DFT results

Ca2ScAuS6 (space group Fm-3m), on the lattice of Ba2ScAuS6 / DFT-LDA / density of states N(E) averaged over approximately EF ± 0.2 eV: 0.643 states/eV per atom